- (-111) face of monoclinic-phase HfO2 hydroxylated to 2.3 terminal and 2.3 bridging OH nm⁻² with 2.3 coadsorbed H2O nm⁻², F atom (bonded to 2 Hf of the surface) of reacted XeF2 (split into Xe (with no bond to the surface) and 2 × F (on Hf)), coverage 0.76 per nm²: r2SCAN+rVV10 (remark: other products may be lower) minimum adsorbate–substrate bond length d(F–Hf) 2.12 Å, length of the longest bond from fluorine to surface hafnium 2.31 Å, height above the topmost non-hydrogen atom of the adsorbate-free surface -0.7 Å